Computed values

According to r2SCAN+rVV10, the (0001) surface plane of Bi8Te3 (bismuth telluride) (R-3m, no. 166) has a surface energy of 0.23 J/m2.
According to r2SCAN+rVV10, a (102)-oriented intermetallic SrAg2Bi2 surface (P4/nmm, no. 129) has a surface energy of 0.67 J/m2.
According to r2SCAN meta-GGA, a (10-10)-oriented intermetallic Fe3CoGa surface (R-3m, no. 166) has a surface energy of 2.37 J/m2.
At the r2SCAN+U level, the (100) surface of Li2Mn2Si2O7 (Ama2) shows a surface energy of 0.87 J/m2.
At the r2SCAN meta-GGA level, the (013) surface plane of Ho2WO6 (holmium tungsten oxide) (P2/c, no. 13) (remark: may be polar) shows a surface energy of 1.22 J/m2.
According to r2SCAN meta-GGA, the (10-11) surface plane of HfNi6Ge4 (hafnium nickel germanide) (P-6m2, no. 187) (nonmagnetic calculation) has a surface energy of 1.62 J/m2.
At the r2SCAN meta-GGA level, the (0001) surface plane of Pr3HoO6 (praseodymium holmium oxide) (R-3, no. 148) shows a surface energy of 1.21 J/m2.
At the r2SCAN meta-GGA level, the (101) surface of KNaGdTaO5 (P4/nmm) shows a surface energy of 0.63 J/m2.